[r2SCAN] AlFe [P21/m]: spin polarisation of the current, negative for the minority spin = 0.00 %, lowest plasma frequency of any direction = 2.01 eV, highest plasma frequency of any direction = 3.55 eV, resistivity times mean free path = 17.9 10⁻¹⁶ Ω m², resistivity times mean free path, along the best axis = 11.9 10⁻¹⁶ Ω m², resistivity times mean free path, along the worst axis = 32.2 10⁻¹⁶ Ω m²
[r2SCAN] RuSi2 [C2/m]: spin polarisation of the current, negative for the minority spin = 0.00 %, lowest plasma frequency of any direction = 1.01 eV, highest plasma frequency of any direction = 1.85 eV, resistivity times mean free path = 64.4 10⁻¹⁶ Ω m², resistivity times mean free path, along the best axis = 40.4 10⁻¹⁶ Ω m², resistivity times mean free path, along the worst axis = 119.8 10⁻¹⁶ Ω m²
[r2SCAN] α-Co2Si: spin polarisation of the current, negative for the minority spin = 28 %, lowest plasma frequency of any direction = 2.56 eV, highest plasma frequency of any direction = 3.58 eV, resistivity times mean free path = 17.2 10⁻¹⁶ Ω m², resistivity times mean free path, along the best axis = 11.9 10⁻¹⁶ Ω m², resistivity times mean free path, along the worst axis = 24.0 10⁻¹⁶ Ω m²
[r2SCAN] Co2TaAl [P63/mmc]: spin polarisation of the current, negative for the minority spin = 0.00 %, lowest plasma frequency of any direction = 0.77 eV, highest plasma frequency of any direction = 0.79 eV, resistivity times mean free path = 164.1 10⁻¹⁶ Ω m², resistivity times mean free path, along the best axis = 153.6 10⁻¹⁶ Ω m², resistivity times mean free path, along the worst axis = 169.9 10⁻¹⁶ Ω m²
[r2SCAN] ThNi2 [P6/mmm]: spin polarisation of the current, negative for the minority spin = 0.00 %, lowest plasma frequency of any direction = 4.53 eV, highest plasma frequency of any direction = 4.79 eV, resistivity times mean free path = 9.4 10⁻¹⁶ Ω m², resistivity times mean free path, along the best axis = 9.4 10⁻¹⁶ Ω m², resistivity times mean free path, along the worst axis = 9.4 10⁻¹⁶ Ω m²
[r2SCAN] Co3AlSi4 [R-3m]: spin polarisation of the current, negative for the minority spin = 0.00 %, lowest plasma frequency of any direction = 2.59 eV, highest plasma frequency of any direction = 5.11 eV, resistivity times mean free path = 13.2 10⁻¹⁶ Ω m², resistivity times mean free path, along the best axis = 10.0 10⁻¹⁶ Ω m², resistivity times mean free path, along the worst axis = 36.6 10⁻¹⁶ Ω m²
[r2SCAN] AlPtSc [P-62m]: spin polarisation of the current, negative for the minority spin = 0.00 %, lowest plasma frequency of any direction = 3.57 eV, highest plasma frequency of any direction = 5.66 eV, resistivity times mean free path = 12.0 10⁻¹⁶ Ω m², resistivity times mean free path, along the best axis = 7.4 10⁻¹⁶ Ω m², resistivity times mean free path, along the worst axis = 17.4 10⁻¹⁶ Ω m²
[r2SCAN] AlNiNd [P-62m]: spin polarisation of the current, negative for the minority spin = 0.00 %, lowest plasma frequency of any direction = 2.45 eV, highest plasma frequency of any direction = 4.03 eV, resistivity times mean free path = 18.1 10⁻¹⁶ Ω m², resistivity times mean free path, along the best axis = 10.8 10⁻¹⁶ Ω m², resistivity times mean free path, along the worst axis = 27.2 10⁻¹⁶ Ω m²
[r2SCAN] Al3IrTa2 [Cmcm]: spin polarisation of the current, negative for the minority spin = 0.00 %, lowest plasma frequency of any direction = 1.92 eV, highest plasma frequency of any direction = 2.34 eV, resistivity times mean free path = 32.3 10⁻¹⁶ Ω m², resistivity times mean free path, along the best axis = 26.3 10⁻¹⁶ Ω m², resistivity times mean free path, along the worst axis = 39.1 10⁻¹⁶ Ω m²
[r2SCAN] Cu2NiTh [R-3m]: spin polarisation of the current, negative for the minority spin = 0.00 %, lowest plasma frequency of any direction = 2.50 eV, highest plasma frequency of any direction = 3.08 eV, resistivity times mean free path = 16.5 10⁻¹⁶ Ω m², resistivity times mean free path, along the best axis = 14.8 10⁻¹⁶ Ω m², resistivity times mean free path, along the worst axis = 21.8 10⁻¹⁶ Ω m²
[r2SCAN] Be2Mo [P63/mmc]: spin polarisation of the current, negative for the minority spin = 0.00 %, lowest plasma frequency of any direction = 2.61 eV, highest plasma frequency of any direction = 3.23 eV, resistivity times mean free path = 25.8 10⁻¹⁶ Ω m², resistivity times mean free path, along the best axis = 20.5 10⁻¹⁶ Ω m², resistivity times mean free path, along the worst axis = 29.7 10⁻¹⁶ Ω m²
[r2SCAN] Cu3Au-type Ir3Sc: spin polarisation of the current, negative for the minority spin = 0.00 %, lowest plasma frequency of any direction = 6.22 eV, highest plasma frequency of any direction = 6.22 eV, resistivity times mean free path = 6.4 10⁻¹⁶ Ω m², resistivity times mean free path, along the best axis = 6.4 10⁻¹⁶ Ω m², resistivity times mean free path, along the worst axis = 6.4 10⁻¹⁶ Ω m²